DFT results

rutile GeO₂ [P4₂/mnm, tetragonal], point defect Cu_Ge, charge 0, spin 3/2, about Cs symmetry, nucleus: Ge with 6 O at 1.82 to 1.97 Å, 2.95 Å from the atom with the most spin | DD-PBE0 on HSE06 geometries | C_Q(⁷³Ge) 24.8 MHz | spin density integrated over the atom's Voronoi cell -0.008 electrons